Computed values

When Ca2Pt6Ge3 (space group No. 189) is calculated with DFT-r2SCAN, the formation energy per atom is -0.76 eV per atom.

When Sc4Ni2CuGa (space group No. 166) is calculated with DFT-r2SCAN, the formation energy per atom is -0.46 eV per atom.

We ran r2SCAN+rVV10 on Cs6Br2ClF3 (space group No. 12) and found that its formation energy per atom is -2.48 eV per atom.

We ran DFT-r2SCAN on Tl2Cr2AsS6 (space group No. 12) and found that its formation energy per atom is -0.66 eV per atom.